First-principles data

Ti4Ru3Cu3 (Pnma) / r2SCAN meta-GGA / net magnetic moment μ 0.00 Bohr magnetons per atom
MgRu2O5 (Pmn21) / r2SCAN meta-GGA / net magnetic moment μ 0.00 Bohr magnetons per atom